According to DFT (PBEsol), cubic sodium hexafluoroantimonate (NaSbF6) in Fm-3m has a density of 2.919 g/cm³, a mean distance to the nearest neighbour of 1.952 Å, a lattice constant a of 8.382 Å and a mean distance from the Sb site to its 6 nearest neighbours of 1.904 Å. As measured, it has a = 8.201 Å (cubic, single crystal).